Simulation summary

Calculations on CsZnSb (cesium zinc antimonide) [P-6m2, No. 187] with HSE06, on the structure from r2SCAN+rVV10 yield an ε_∞ (HSE06) of 8.31. With HSE06, on the structure from r2SCAN, we obtain for LaBeO(BO3) [P21/c, No. 14] an ε_∞ (HSE06) of 3.00. With HSE06, on the structure from r2SCAN, we obtain for LiTlC4O4 [I-4, No. 82] an ε_∞ (HSE06) of 3.26. With HSE06, on the structure from r2SCAN, we obtain for BeSiSb2 [P-4m2, No. 115] an ε_∞ (HSE06) of 11.87. Calculations on RbAu3Se2 (rubidium gold selenide) [P-3m1, No. 164] with HSE06, on the structure from r2SCAN+rVV10 yield an ε_∞ (HSE06) of 6.07. Calculations on LiScTe2 (lithium scandium telluride) [I41/amd, No. 141] with HSE06, on the structure from r2SCAN yield an ε_∞ (HSE06) of 9.08.